First-principles data

HISS run on trigonal Ta2Nb2CN (P3m1), (11-20) surface plane, 6.2 Å thick film finished: DOS within ~0.2 eV of EF = 0.470 states/eV per atom
HSE run on hexagonal FePdNi6 (P-6m2), Co substitutional on Ni (Co_{Ni}) (site 1 of 2), 1/18 substitution (remark: doubtful: it includes the strain energy of another functional's geometry) finished: substitution energy = -0.8 eV
r²SCAN run on trigonal Sr2RhGa6 (P-3m1) finished: calculated band-gap energy = 0.0 eV
HSE12s run on monoclinic FeAs4 (C2/m), (001) surface plane, 9.3 Å thick film (remark: doubtful: it includes the strain energy of another functional's geometry) finished: surface formation energy = 1.9 J/m2